Calculated properties

- cubic yttrium oxide, substitutional Si impurity at the Y site adjacent to a substitutional N impurity at the O site, charge +3, spin 1/2, on the Y site with 6 O at a mean 2.28 Å, about C1 symmetry, nucleus: O with 1 Si at 1.66 Å and 3 Y at 2.35 to 2.59 Å, 2.61 Å from the atom with the most spin: DFT-HSE06 principal ¹⁷O hyperfine value (smallest in size) -1.17 MHz, principal ¹⁷O hyperfine value (middle in size) -1.47 MHz, principal ¹⁷O hyperfine value (largest in size) -11.1 MHz, core-polarization part of the isotropic ¹⁷O hyperfine coupling 2.42 MHz
- gaseous NbCl3, name: niobium trichloride: G0W0@ωB97X-D3(BJ)//ωB97X-D3(BJ) (remark: not checked against measurements) binding energy of occupied level 7 (counted from the highest, with levels of like energy grouped) 12.9 eV, binding energy of occupied level 8 (counted from the highest, with levels of like energy grouped) 13.4 eV, binding energy of occupied level 9 (counted from the highest, with levels of like energy grouped) 13.7 eV, binding energy of occupied level 10 (counted from the highest, with levels of like energy grouped) 14.1 eV, binding energy of occupied level 11 (counted from the highest, with levels of like energy grouped) 24.7 eV, binding energy of occupied level 12 (counted from the highest, with levels of like energy grouped) 25.3 eV
- 4H-silicon carbide (No. 186), C vacancy adjacent to a substitutional Al impurity at the Si site, lowest-energy structure taken separately for each charge: DFT-r2SCAN (remark: the spin is unsure; not checked against measurements) transition level above valence band (0/-1) 2.10 eV, pressure coefficient of the transition level's height above the valence band (0/-1) -4 meV/GPa, pressure coefficient of the transition level's depth below the conduction band (0/-1) 6 meV/GPa
- wurtzite Al0.75Sc0.25N with Ca on 4.17% of the cation sites and Si on 4.17% of the cation sites, stress-free, one quasi-random Al32Sc12Si2Ca2N48 cell, uniform polarization reversal through the layered hexagonal structure: HSE06 on r²SCAN+rVV10 geometries calculated band gap (at the transition state) 3.14 eV
- wurtzite gallium nitride, substitutional B impurity at the Ga site adjacent to a substitutional As impurity at the N site, charge +1, spin 1/2, about Cs symmetry, nucleus: Ga with 4 N at 1.95 to 2.10 Å, 3.12 Å from the atom with the most spin: r²SCAN on HSE06 geometries quadrupole coupling eQVzz/h of ⁶⁹Ga 20.4 MHz, net spin on the atom (in its Voronoi cell) 0.000 electrons
- In-Ga-Zn oxide (amorphous, 2:3:1 metal atomic ratio), O atom (bonded to 2 In, 1 Ga and 1 Zn; 3.77 Å from the defect) at interstitial H (charge -1; as a hydroxyl; nearest metals Zn at 2.2 Å, In at 2.4 Å, In at 2.6 Å, In at 2.8 Å and Ga at 3.3 Å): LAK on r²SCAN geometries (remark: such values missed their lab check; a learned potential made the glass; metals trap two of the electrons, and in HSE06 such forms are almost never as stable as charge +1) quadrupole coupling C_Q of ¹⁷O -3.96 MHz
- NH-decorated O vacancy near the interface of monoclinic HfO2(001) on an amorphous SiO2 layer, within non-crystalline SiO2, 2.0 Å from interface no. 1: TASK (remark: one site in one model; the same calculation in HSE06 missed its lab check) transition level above valence band of monoclinic HfO2 (+3/+1) 1.26 eV, transition level above valence band of monoclinic HfO2 (+1/0) 0.81 eV
- (001)-oriented polar orthorhombic Hf0.5Zr0.5O2 (space group Pca2_1) between short-circuited nitrogen-terminated TiN(111) electrodes, 8 cation planes thick, ordered alloy, rock-salt TiN strained to fit the film, abrupt single-domain model, polarization counted from cubic fluorite, with 1 O added for each outermost cation at its top interface, at the bottom electrode: PBEsol with a finer k-mesh on r²SCAN+rVV10 geometries (remark: the same calculation in r2SCAN+rVV10 missed its lab check; an electrode reconstructed; sensitive to spin; includes any change in the interface's bonding) change in the electron barrier on polarization switching (pointing away from the electrode minus toward it) -2.08 eV
- α-cristobalite SiO2(101) with 4.9 single silanols per nm², reaction CoCp(CO)2 → Co(C5H5)(CO)* + CO (neutral ligand's displacement), 1.63 nm² cell: r²SCAN+rVV10 zero-point correction to the activation barrier (from the adsorbed state) -0.10 eV, zero-point correction to the transition-state energy (relative to the separated reactants) -0.07 eV, zero-point correction to the adsorption energy before reaction 0.03 eV, zero-point correction to the reaction energy (from the separated reactants to the separated products) -0.07 eV
- HfO2(-111) (monoclinic, clean surface), Cl atom (bonded to 2 Hf of the surface) of reacted WCl6 (split into Cl5W (on Hf and O) and Cl (on Hf)), coverage = 0.76/nm2: r²SCAN ΔSCF on r²SCAN+rVV10 geometries (remark: its lab check passed, but had no case like this; other products may be lower) core-level Cl 2p3/2 binding energy (from the vacuum level of the adsorbate-free surface, calibrated to one measured line) 203.76 eV
- gas-phase oxidative addition Rh(hfac)(CO)2 + H2O → RhH(hfac)(OH)(CO)2, hfac = 1,1,1,5,5,5-hexafluoropentane-2,4-dionate, hfac: hexafluoroacetylacetonate: PBE0-D3(BJ)//ωB97X-D3(BJ) (remark: the same calculation in ωB97M-V missed its lab check on activation energies) activation enthalpy at 298 K (from separated reactants, singlet path) 178.9 kJ/mol
- wurtzite aluminum nitride (No. 186), substitutional O impurity at the N site adjacent to a substitutional C impurity at the N site, charge +1, spin 1/2, about C1 symmetry, nucleus: Al with 2 N at 1.86 to 1.87 Å, 1 C at 1.91 Å and 1 O at 1.96 Å, 1.91 Å from the atom with the most spin: DFT-HSE06 (remark: the isotropic part lacks core polarization) principal ²⁷Al hyperfine value (smallest in size) -31.6 MHz, principal ²⁷Al hyperfine value (middle in size) -33.4 MHz, principal ²⁷Al hyperfine value (largest in size) -34.0 MHz
- HCOO adsorbed on Ir(211) precovered with 1.6 (EtCp) per nm², 1.82 nm² cell: optB88-vdW//rev-vdW-DF2 (remark: the same calculation in rev-vdW-DF2 missed its lab check on clean surfaces) formation energy (against H2O(g), CH4(g) and H2(g)) 0.31 eV
- single Y interstitial in amorphous SiO2 containing one OH group for every six Si atoms, midgap Fermi level: DFT-r2SCAN (remark: not checked against measurements; the glass is a bond-switching model) most stable charge state 1 e
- electron-impact dissociative ionization of gaseous Pd(NH2)(hfac) to neutral Pd(NH2) and a rearranged hfac⁺ cation, with 2 electrons leaving, hfac: hexafluoroacetylacetonato: B2GP-PLYP-D3(BJ)//ωB97X-D3(BJ) (remark: not checked against measurements) thermochemical threshold energy at 0 K 13.42 eV
- amorphous Ga-Zn oxide (Ga:Zn = 1:2), Zn atom (bonded to 4 O; 3.84 Å from the defect) (the lower in shift of 2 such) at an O vacancy (charge 0; the missing O was bonded to 4 Zn; nearest metals Zn at 1.5 Å, Zn at 1.6 Å, Zn at 1.9 Å, Zn at 2.2 Å and Zn at 3.1 Å): DFT-r2SCAN (remark: not checked against measurements; a learned potential made the glass; with the core hole its sign may differ) initial-state Zn 1s binding-energy shift (relative to its element's mean in the defect-free film) 0.06 eV, initial-state Zn 1s binding-energy shift (relative to the same atom without the defect) 0.05 eV
- trigonal Ni2Al3 (No. 164), free-standing (11-20) slab, 0.4 nm thick,, 2-atomic-layer-thick film: PBEsol on rescaled r²SCAN geometries (remark: this method missed its lab check on elements' work functions) work function 4.67 eV
- pseudomorphic Al0.25Ga0.75N/GaN(0001), Ga atom (bonded to 3 N at 1.86 to 1.87 Å; 2.4 Å from the defect's centre; 0.8 Å into the GaN from the interface at the Ga face (0001) of GaN) at an N vacancy (charge +3; 1.6 Å into the GaN from the interface at the Ga face (0001) of GaN) in a stack: PBEsol ΔSCF on HSE06 geometries (remark: atoms' shifts narrowly missed their lab check; one small model of the interface; the alloy is an ordered stand-in; a final state kept from drawing electrons into an empty level) core-level Ga 2p binding-energy shift (relative to the mean line inside the GaN without the defect) 1.76 eV, initial-state part of the Ga 2p shift (relative to the mean line inside the GaN without the defect) 1.99 eV, final-state (screening) part of the Ga 2p shift (relative to the mean line inside the GaN without the defect) -0.23 eV
- titanium-doped Hf0.5Zr0.5O2, monoclinic P21/c polymorph, 12.5% cation-site doping, epitaxial constraint: polar phase (001), biaxial strain -2%, orientation of lowest energy for this phase, 1 SQS, Hf14Zr14Ti4O64: r²SCAN+rVV10 mean Bader charge of Ti 2.35 e, mean Bader charge of Hf 2.71 e, mean Bader charge of Zr 2.67 e, mean Bader charge of O -1.33 e
- rutile tin dioxide, substitutional Ta impurity at the Sn site adjacent to a substitutional Ga impurity at the Sn site, +1 charge state, S = 1/2, symmetry close to Cs: DFT-HSE06 net spin on all the Ga atoms -0.01 electrons, net spin on all the O atoms 1.02 electrons, net spin on all the Sn atoms -0.01 electrons, net spin on all the Ta atoms 0.00 electrons
- reaction dmap* → CH3N(CH3)CH2C(CH3)O* + H* on Al/Ni-terminated NiAl(110) precovered with 6.4 O per nm², 0.94 nm² cell, dmap: 1-dimethylamino-2-propoxide: rev-vdW-DF2 (remark: the barrier may be too high, as the path starts above the reactants' lowest state; the surface itself rearranges; the search may have missed a lower arrangement of the layer) C-H distance in the transition state (breaking bond) 2.21 Å, magnitude of the transition state's imaginary frequency (rigid slab) 103 cm-1, net Bader charge on the adsorbate in the transition state -0.64 e, zero-point correction to the forward barrier -0.21 eV
- gaseous RuO3, name: ruthenium trioxide: binary-encounter-Bethe (BEB) theory on G0W0 levels//ωB97X-D3(BJ) (remark: not checked against measurements) electron-impact ionization rate coefficient (Maxwellian electrons, kT = 2 eV) 9.7e-17 m³/s, electron-impact ionization rate coefficient (Maxwellian electrons, kT = 3 eV) 1e-15 m³/s, electron-impact ionization rate coefficient (Maxwellian electrons, kT = 5 eV) 8.1e-15 m³/s, electron-impact ionization rate coefficient (Maxwellian electrons, kT = 10 eV) 4.9e-14 m³/s
- the intermediate in the aqueous cleavage of the Ge-O bond of Ge(OH)3-OH by OH⁻, 3 further explicit waters, etchant at 1 mol/L, associative path; at this point: adduct: B3LYP-D4/C-PCM Ge-O distance (bond to the leaving group) 1.897 Å
- (0001)-oriented β-Si3N4 covered by OH and NH species at respective areal densities of 6.0 and 6.0 per nm², etch step (*N)Si(OH)3 + H2O(g) → *NH + Si(OH)4(g) (H2O breaking the last Si-N back bond; once the site has reacted with 2 H2O), simulation cell of 1.50 nm²: HSE06-D3(BJ)//r²SCAN+rVV10 with a CCSD(T) cluster correction (remark: r2SCAN+rVV10 missed its lab check on barriers; the reference surface relaxed to a lower form; the surface is metastable, as it has a lower form) activation barrier (from the adsorbed state) 2.05 eV, transition-state energy (relative to the separated reactants) 1.47 eV, reverse barrier (from the adsorbed products) 2.57 eV
- gaseous TaBr4, name: tantalum tetrabromide: G0W0@ωB97X-D3(BJ)//ωB97X-D3(BJ) (remark: not checked against measurements) binding energy of occupied level 7 (counted from the highest, with levels of like energy grouped) 12.6 eV, binding energy of occupied level 8 (counted from the highest, with levels of like energy grouped) 12.9 eV, binding energy of occupied level 9 (counted from the highest, with levels of like energy grouped) 13.7 eV, binding energy of occupied level 10 (counted from the highest, with levels of like energy grouped) 24.1 eV, binding energy of occupied level 11 (counted from the highest, with levels of like energy grouped) 24.5 eV
- a Si dangling bond (backed by two Si and one O) near the interface of HfSiO4 on Si(001), 0.6 Å into the Si from interface 2, the lower (001) face of Si against HfSiO4, total charge 0, reaction: Si• + H2S → Si-SH + H: DFT-r2SCAN (remark: one path at one site in one model; the bonds that change differ from those named; the released atom ends up bonded, not free; not checked against measurements) energy of the transition state relative to the neutral dangling bond alone and H2S in the gas 1.14 eV, energy of the final state relative to the neutral dangling bond alone and H2S in the gas 0.25 eV
- a-InGaO (In:Ga = 2:1), O atom (bonded to 4 In at 2.07 to 2.28 Å), quenched, defect-free, sample ID 6: r²SCAN with semicore states (remark: such values missed their lab check; a learned potential made the glass) quadrupole coupling C_Q of ¹⁷O -3.16 MHz
- cubic carbon (C) (No. 227), Mg–vacancy pair, q = -3, S = 1/2, approximately Ci symmetry: r²SCAN on HSE06 geometries net spin on all the C atoms 0.97 electrons, net spin on all the Mg atoms 0.03 electrons
- bare (0001)-oriented Ru, band of the symmetric C-H stretch of CH2 bonded to C and three Ru (one mode per cell) at the reacting site after the step ZnEt2 → ZnEt* + Et*, in-plane cell area of 1.0 nm²: DFT-PBEsol (remark: such values missed their lab check in r2SCAN+rVV10; the product may have lower forms) harmonic wavenumber 2149 cm-1
- hydroxylated wurtzite ZnO(0001), with 5.6 bridging OH per nm², N atom (in C9H17N2Zr; bonded to 2 C and Zr, and to Zn of the surface; one of 2 alike) of the adsorbed product of the step O-H* + ZrCp(NMe2)3 → O-Zr(C5H5)(NMe2)2* + HNMe2, coverage 0.92 per nm²: PBEsol ΔSCF on r²SCAN+rVV10 geometries (remark: its lab check passed, but had no case like this; the slab has an unscreened polarization field; the slab's own field lowers the top's lines by roughly 0.2 eV against the substrate's; the product may have lower forms) core-level N 1s binding energy (from the vacuum level of the adsorbate-free surface, calibrated to one measured line) 401.16 eV
- amorphous InGaZnO4 quenched at 3 K/ps, O atom (neighbours Ga at 1.87 Å (which has 3 O), Ga at 1.94 Å (3 O), Zn at 2.21 Å (4 O), In at 2.34 Å (5 O); 2.79 Å from the defect) at an O vacancy holding one H (charge 0; as H on metal; the missing O was bonded to 1 In and 2 Ga; nearest metals Ga at 1.8 Å, Ga at 2.2 Å, In at 2.4 Å, In at 3.2 Å and In at 3.7 Å): HSE06 on r²SCAN geometries (remark: not checked against measurements; a learned potential made the glass; it may ionize in a larger cell; this form is never the stable one in HSE06) isotropic ¹⁷O hyperfine coupling -76.7 MHz, principal ¹⁷O hyperfine value (smallest in size) -67.4 MHz, principal ¹⁷O hyperfine value (middle in size) -68.1 MHz, principal ¹⁷O hyperfine value (largest in size) -94.5 MHz
- the reaction Zr(CH3)* + H* → Zr* + CH4* on Al-terminated D023-ZrAl3(110): harmonic transition-state theory on r²SCAN+rVV10//rev-vdW-DF2 (remark: the same calculation in rev-vdW-DF2 missed its lab check on barriers; the saddle is only one stage's, and another may be higher; DFT didn't follow the whole path) log10 of the backward rate constant in s⁻¹ (300 °C, per site at unit coverages) 10.0